Calculated properties

| Formula | Symmetry | Method | Remark | Energy of mixing from Na2TiF6 and Cu2TiF6 in the P-31m structure [meV/atom] |
|---|---|---|---|---|
| NaCuTiF6 | P312 | HSE06 | doubtful: the cell and its end members may not have kept one structure | 2.772 |